barium calcium titanium oxide BaCaTi2O6 (Pmm2), on the lattice of BaSrTi2O6 by HSE12 → calculated bandgap 4.3 eV